First-principles data

N out-diffusion at Al-terminated Al3Ti(110), 4 N adatoms per cell (5.7 nm⁻²), the most weakly bound one resurfacing from its preferred site at most 2.15 Å deep to its preferred surface site while the rest remain adsorbed / r²SCAN+rVV10 on rescaled rev-vdW-DF2 geometries (remark: not checked against measurements) / overall energy barrier without zero-point correction 0.36 eV
monoclinic Hf0.25Zr0.75O2 (P21/c) alloyed with Ti at 6.25% of the metal sites, stress-free, Zr23Hf7Ti2O64 SQS supercell, one configuration / r²SCAN+rVV10 (remark: not checked against measurements) / energy relative to the polar orthorhombic Pca2_1 phase -39.3 meV per formula unit
the reaction SiH3N(CH3)2* → SiH2N(CH3)2* + H* on Si-terminated MnP-type RhSi(011) (axes b < a < c) precovered with 3.8 PF3 per nm², 1.58 nm² cell / harmonic transition-state theory on r²SCAN+rVV10//rev-vdW-DF2 (remark: the same calculation in rev-vdW-DF2 missed its lab check on clean surfaces' barriers; the layer rearranges into a higher form than its reference, and a lower one may exist; an adsorbed state may be short-lived; it may split as it lands; may be too fast, as any rise to the separated fragments isn't counted) / log10 of the forward rate constant in s⁻¹ at 200 °C 12.8 / log10 of the forward rate constant in s⁻¹ at 300 °C 12.9 / log10 of the forward rate constant in s⁻¹ at 400 °C 12.9
Al3Ir (P63/mmc), freestanding 0.77 nm thick membrane with (0001) surface orientation, made, 6 atomic planes, both surfaces truncated at the Al plane 1.32 Å above the next Al/Ir plane / r²SCAN (remark: magnetic here, unlike the bulk, perhaps spuriously; another spin state competes) / largest atomic moment, m_max 0.10 μ_B / algebraically smallest magnetic moment on any atom (largest moment defined as positive) -0.10 μ_B / net magnetic moment per 8-atom cell (sum of atomic moments) 0.00 μ_B
gaseous Ru(dmbd)(CO), name: carbonyl(2,3-dimethylbutadiene)ruthenium / binary-encounter-Bethe (BEB) theory on G0W0 levels//ωB97X-D3(BJ) (remark: not checked against measurements) / peak electron-impact total ionization cross section (TICS) 27.3 Å² / electron energy at the peak of the ionisation cross section 73 eV
MoF5 + SiH(CH3)3 → MoHF4 + SiF(CH3)3 (gas-phase ligand exchange) / PW6B95-D3(BJ)//ωB97X-D3(BJ) (remark: not checked against measurements) / ΔrH(298 K) -64.9 kJ mol⁻¹
non-crystalline In-Zn oxide of metal composition In:Zn = 1:1, Zn atom (bonded to 4 O; 3.45 Å from the defect) at interstitial H (charge -1; as a hydroxyl; nearest metals In at 2.2 Å, Zn at 2.3 Å, Zn at 2.3 Å, Zn at 2.5 Å and Zn at 2.8 Å) / HSE06 on r²SCAN geometries (remark: such values missed their lab check; a learned potential made the glass; it may ionize in a larger cell; metals trap two of the electrons, and in HSE06 such forms are almost never as stable as charge +1) / nuclear quadrupole coupling constant C_Q of ⁶⁷Zn 20.6 MHz
theta-Al2O3 (C2/m), N on O's site, on the O site with 3 Al neighbours at a mean 1.83 Å, net spin 0 μB at charge +3 and 1 μB at charge +2 / HISS (remark: it has rearranged away from the named sites; the same atoms are lower as another defect; a lower electronic state was found; one vibration describes it poorly; such values missed their lab check) / SHR in charge state +3, from the geometry of charge state +2 27 / ħω_eff, charge state q = +3, along the +3/+2 configuration coordinate 82 meV / SHR in charge state +2, from the geometry of charge state +3 93 / ħω_eff, charge state q = +2, along the +3/+2 configuration coordinate 60 meV
B diffusion along the coincidence interface of Mo(110) with Si-terminated 3C-SiC(111), surface cell ratio 6:5, misorientation 19.5°, ε1 = 2.3% and ε2 = 0.2% in SiC / RPBE (remark: the same calculation in r2SCAN missed its lab check; an idealized interface; some host atoms leave their sites in the lowest form) / segregation energy relative to the most stable site in bulk Mo (negative = favourable) -1.89 eV
4H-silicon carbide, defect pair of a vanadium-for-Si substitution and a C vacancy, 4H polytype, charge 0, spin 1/2, on the hexagonal site of C and the hexagonal site of Si, about Cs symmetry, nucleus: C with 3 Si at 1.86 to 1.89 Å and 1 V at 2.05 Å, 2.05 Å from the atom with the most spin / r²SCAN on HSE06 geometries / Voronoi atomic spin population ρ -0.018 electrons
fully passivated Ge(100)-2×1 with one SH on each dimer atom along one side of the row and one H on each along the other, band of the Si-S stretch of S bonded to Ge and Si (one mode per cell) at the reacting site after the step S-H* + SiMe3(NMe2) → S-SiMe3* + HNMe2, supercell cross-section 1.3 nm² / PBEsol (remark: not checked against measurements; the product may have lower forms) / infrared intensity per cell for polarization perpendicular to the surface 24 km/mol
amorphous Ga-Zn oxide (Ga:Zn = 1:2), O atom (bonded to 4 Zn; 3.00 Å from the defect) at interstitial H (charge -1; as a hydroxyl; nearest metals Zn at 2.2 Å, Zn at 2.4 Å, Zn at 2.4 Å, Zn at 2.5 Å and Zn at 2.6 Å) / HSE06 on r²SCAN geometries (remark: such values missed their lab check; a learned potential made the glass; metals trap two of the electrons, and in HSE06 such forms are almost never as stable as charge +1; includes a lasting rearrangement of the glass) / C_Q (e²qQ/h) of ¹⁷O -1.73 MHz